La2AgZn3 (Cm) was studied in DFT (r2SCAN), where its ρ equals 7.063 g/cc, its average distance from each atom to its closest neighbor equals 2.826 Å, its a equals 10.63 Å, its cell parameter along the b axis equals 4.676 Å, its lattice parameter c equals 7.512 Å and its β (conventional cell) equals 132.9 deg.